Calculated properties

Formula & System & Theory & Remark & Quadrupole coupling C_Q of ¹⁷O [MHz] \\
\hline
non-crystalline InGaZnO$_{4}$ & O atom (bonded to 1 Ga and 2 Zn; 3.96 Å from the defect) at an O vacancy holding one H (charge -1; as H on metal; the missing O was bonded to 1 In, 1 Ga and 2 Zn; nearest metals Ga at 2.0 Å, In at 2.1 Å, Zn at 2.3 Å, Zn at 2.4 Å and In at 3.6 Å) & LAK on r2SCAN geometries & such values missed their lab check; a learned potential made the glass; it may ionize in a larger cell; metals trap two of the electrons, and in HSE06 such forms are almost never as stable as charge +1 & 5.05 \\